gaseous Pd(hfac)2, hfac: hexafluoroacetylacetonato | PBE0-D3(BJ) | Pd-O distance (centre to ligand) 1.975 Å | intrinsic atomic orbital charge on the central Pd 0.92 e | Bader charge on the central Pd 1.04 e